Q: What does r2SCAN give for a Bi substitutional on As (site 1 of 3) in orthorhombic As₄Co₃La₂Rh (No. 21) (1 in 12)?
A: The density of states within about 0.4 eV of the Fermi level is 0.586 states/eV per atom, the spin polarisation near the Fermi level is -2.17 %, the net spin moment of the cell is 3.823 μB and the largest spin moment on one atom is 1.464 μB.

Task: estimate the r²SCAN+SOC result for a neutral missing Ge atom (site 3 of 3) in rhombohedral Ge₃Se₂Sn₂Te₃ (No. 160) (40-atom cell, from the pure elements) (remark: doubtful: it includes the strain energy of another functional's geometry).
Answer: formation energy -0.21 eV

Task: estimate the mBEEF result for a Hf substitutional on Ca in tetragonal Ca₆Se₈Y (No. 139) (1 in 12) (remark: doubtful: it includes the strain energy of another functional's geometry).
Answer: substitution energy -0.87 eV

Q: What does r²SCAN+D3(BJ)-ATM give for the (110) surface of CaZnSn (F-43m) (4.7 Å film)?
A: The surface energy is 0.94 J/m².

Q: What does LDA give for a neutral Se-on-Y antisite (next to 3 S and 3 Se) in triclinic S₃Se₂Y₆ (No. 2) (33-atom cell, from the pure elements) (remark: doubtful: it includes the strain energy of another functional's geometry)?
A: The formation energy is 2.76 eV.

Task: estimate the r2SCAN result for the tetragonal Al₃CuRu₂(100) surface (No. 129) (10.6 Å film).
Answer: surface energy 1.95 J/m²

Q: What does HISS give for the (110) surface of KCuH2 (C2/m) (16.6 Å film) (remark: doubtful: it includes the strain energy of another functional's geometry)?
A: The surface energy is 0.37 J/m².

Task: estimate the DD-r²SCANH result for monoclinic NaO₇P₂Y (No. 4).
Answer: theoretical widest gap near the Fermi level 9.651 eV and theoretical gap between filled and empty levels 9.651 eV

Q: What does r²SCAN+D3(BJ) give for monoclinic BiCdMgSbSr (No. 8)?
A: The theoretical band gap is 0.66 eV.

Q: What does r2SCAN give for HfBi2Sb (Cmc21)?
A: The density of states within about 0.4 eV of the Fermi level is 0.462 states/eV per atom, the shear modulus (Hill average) is 35.13 GPa, the Young's modulus (Hill average) is 90.26 GPa, the energy of mixing from HfBi3 and HfSb3 in the Cmcm structure is -0.209 meV/atom, the Poisson's ratio (Hill average) is 0.285 and the longitudinal speed of sound in a polycrystal is 3.241 km/s.

Q: What does r²SCAN+rVV10 give for a Cd substitutional on Cr (site 1 of 4) in monoclinic Cr₃KS₅ (No. 12) (1 in 12) (remark: not the ground state)?
A: The net spin moment of the cell is 32 μB and the largest spin moment on one atom is 3.101 μB.

Q: What does DD-PBE0 give for a Nb substitutional on Mg in orthorhombic MgO₃V (No. 63) (1 in 6)?
A: The theoretical widest gap near the Fermi level is 1.614 eV, the theoretical gap between filled and empty levels is 0.734 eV, the net spin moment of the cell is 9 μB and the largest spin moment on one atom is 1.710 μB.

Task: estimate the HSE06 result for Rh4As4Te3Se (R3).
Answer: elastic Debye temperature 402.5 K

Task: estimate the HSE06 result for a Se substitutional on Cd in chalcopyrite As₂CdSn (1 in 8) (remark: doubtful: it includes the strain energy of another functional's geometry).
Answer: substitution energy 2.02 eV

Task: estimate the PBEsol result for orthorhombic Ca₄F₄STe (No. 65) (remark: doubtful: it relaxed to a cell whose proportions differ from the given one's by over 8%).
Answer: longitudinal speed of sound in a polycrystal 5.154 km/s, transverse speed of sound in a polycrystal 2.658 km/s and elastic Debye temperature 339.8 K

Q: What does PET-OMat-S (machine-learned potential) give for trigonal N₃Y₂Zr (No. 164)?
A: The lowest optical phonon at the zone centre (negative if imaginary) is 126.3 cm⁻¹.